Na2AuAs (Cmcm)
functional: DFT-PBEsol
volume: 22 Å³ per atom